formula  space group  theory  remark  alloy formation enthalpy from the R-3m parent compounds Ca2LaN2 and Ca2YN2 [meV per atom]
Ca4LaYN4  P2/m  r2SCAN+SOC  doubtful: it includes the strain energy of another functional's geometry  16.33